formula & space group & method & plasma frequency [eV] & rms Fermi velocity [×10⁵ m/s] & resistivity times mean free path [×10⁻¹⁶ Ω m²] & lowest plasma frequency [eV] & highest plasma frequency [eV] & resistivity times mean free path along best axis [×10⁻¹⁶ Ω m²] \\
\hline
MnPd3Sb & P4/mmm & DFT-r2SCAN & 3.55 & 3.45 & 16.8 & 3.30 & 3.99 & 14.1 \\